Calculated properties

Task: estimate the r2SCAN, of the electrons alone, at long wavelengths result for CsF3H2 (space group C2, #5).
Answer: RI 1.367 and n_max − n_min 0.037

Q: What does r2SCAN+rVV10 give for BaHIS (space group P63mc, #186)?
A: The magnetic moment is 0.00 Bohr magnetons per atom.

Q: What does DD-r2SCANH with spin-orbit coupling give for HfO6SnSr2 (space group R-3, #148)?
A: The Eg^dir − Eg (DD-r2SCANH) is 0.09 eV.

Q: What does DFT-PBEsol give for HNi (space group Fm-3m, #225)?
A: The electrical resistivity of a square nanowire 8 nm wide at 300 K is 14.5 micro-ohm cm.

Q: What does DFT-r2SCAN give for FeRh2Ti (space group Fm-3m, #225)?
A: The magnetic moment is 1.08 Bohr magnetons per atom.

Task: estimate the DFT-r2SCAN result for ScFeIr6 (space group Fm-3m).
Answer: magnetic moment 0.00 Bohr magnetons per atom

Task: estimate the DFT-r2SCAN result for N2PbTh2 (space group I4/mmm, #139).
Answer: density 9.71 g/cc, crystal binding energy relative to isolated atoms 6.41 eV/atom and density of states at the Fermi level 0.458 per eV per atom

Task: estimate the DFT-PBE result for Ba3CdIn2 (space group P-3m1) (wavelength: 633, thickness: 10).
Answer: CIE 1976 a,b chroma 14, solar absorptivity of a planar surface 35 %, visible light transmittance of a film 10 nm thick 39 %, width of the spectral range with hyperbolic behavior 0.00 eV and reflectance contrast between polarisations at 633 nm 0 points